Calculated properties

alpha-GaN, As_N-V_N complex, charge 0, spin 1/2, about Cs symmetry, nucleus: Ga with 3 N at 1.94 to 1.99 Å, with the most spin, mean of 2 alike by PBEsol on HSE06 geometries -> quadrupole coupling eQVzz/h of ⁶⁹Ga 27.5 MHz, net spin on the atom (in its Voronoi cell) 0.153 electrons
rock-salt LuS, J ∥ [10-1] on (111), single crystal, Fuchs-Sondheimer-type diffuse surfaces with p = 0 by r2SCAN + a Boltzmann size-effect model (remark: not checked against measurements; its bulk resistivity comes from a calculation that missed its lab check; the phonons aren't converged) -> thin-film resistivity at 295 K (5 nm thick) 36.9 μΩ cm, thin-film resistivity at 295 K (10 nm thick) 31.1 μΩ cm, thin-film resistivity at 295 K (20 nm thick) 28.5 μΩ cm
NH2/NH-terminated amorphous Si3N4 (4.3 NH2/nm², 4.3 NH/nm²), dicarbonyl(cyclopentadienyl)(ethyl)ruthenium adsorbed on a full inhibitor layer of acetylacetone (enol) (bound by Hacac + NH2* → C5H7O2* + NH3; 3.4 per nm²), less one molecule per cell,, 1.16 nm² surface unit cell by transition-state theory on HSE06-D3(BJ)//r2SCAN+rVV10 (remark: not checked against measurements; one patch of a glass that a learned potential made; the slab has a lower form; with estimated vibrations) -> Arrhenius activation energy of molecular desorption (250 °C) 0.67 eV, log10 of the rate constant of molecular desorption in s⁻¹ (150 °C) 9.9, log10 of the rate constant of molecular desorption in s⁻¹ (250 °C) 11.5, log10 of the rate constant of molecular desorption in s⁻¹ (350 °C) 12.5
organosilica glass (SiCOH) with equimolar CH3 and Si (model composition Si22C22O33H66), one HCl molecule by transition-state theory on r2SCAN on r2SCAN+rVV10 geometries (remark: not checked against measurements; the glass is a bond-switching model; may hold only below about 10^5 Pa; uncertain by an order of magnitude or more; a real film may be far more permeable; in some cells a lower path may be missing, or the top is approximate, as no saddle converged, or one of the path's saddles is unconfirmed, so the barrier may be too low) -> log10 of the permeability in mol/(m s Pa) (dilute gas, 25 °C, median over 5 cells) -20.0
an isolated pair of neutral Na and Co atoms, lowest electronic state found, head-on collision, by centre-of-mass energy by scalar-relativistic MP2 (remark: not checked against measurements; less sure, as one determinant describes the pair poorly) -> distance of closest approach (at 3000 eV) 0.2737 Å
Al0.83Sc0.17N in the layered hexagonal phase constrained flat, with anion-site O at 6.25% and compensating cation vacancies at 2.08% of cation sites, fully relaxed, single Al39Sc8N45O3 SQS by DFT (LDA) (remark: not checked against measurements) -> energy relative to the wurtzite phase 91.3 meV per formula unit
CuAl (C2/m, #12), cell_angle_beta 125 by RPBE + defect scattering theory (remark: not checked against measurements; this defect holds the excess only above a site fraction of about 6e-03 at 400 °C) -> residual resistivity per at.% of excess Al (dilute limit, with Al on Cu's site as the compensating defect, at the 2a Cu site) 2.87 μΩ cm
unimolecular gas-phase decomposition of HfCl3(NH2) to HfCl3 + NH2 by PBE0-D3(BJ)//ωB97X-D3(BJ) (remark: not checked against measurements) -> bond dissociation energy at 0 K 4.54 eV